Calculated properties

Calculations on the gas-phase reaction Ta(N(CH3)2)5 + SiH3OH → Ta(N(CH3)2)4(OSiH3) + HN(CH3)2 (second reactant: a molecular model of a lone silanol, in its smallest model; surface modeled: silica) with ωB97X-D3(BJ) yield a Ta-N distance (reacting bond in the first reactant) of 2.02 Å, a Ta-N Mayer bond order (reacting bond in the first reactant) of 1.10, a Hirshfeld charge on the Ta in the first reactant of 0.73 e, a H-O distance (reacting bond in the second reactant) of 0.96 Å and a H-O Mayer bond order (reacting bond in the second reactant) of 0.94.